Calculated properties

Crystal; Case; Method; Remark; Decadic logarithm of the forward rate constant in 1/s, corrected for zero-point energy, at 125 °C; Decadic logarithm of the forward rate constant in 1/s, corrected for zero-point energy, at 400 °C; log10 k_−1 (k_−1 in s⁻¹, reverse step, ZPE-corrected) at 125 °C; log10 k_−1 (k_−1 in s⁻¹, reverse step, ZPE-corrected) at 400 °C
O vacancy near the Si(001)/SiO2 boundary (model no. 3); 5.7 Å into the amorphous SiO2 from interface 1, total charge 0, reaction: Si-Si + NH3 → Si-NH2 + H-Si; HISS + transition-state theory with a kT/h prefactor; "one path at one site in one model; an end point may not be fully relaxed; may include a change elsewhere in the stack; not checked against measurements"; 3.0; 7.3; -18.9; -5.7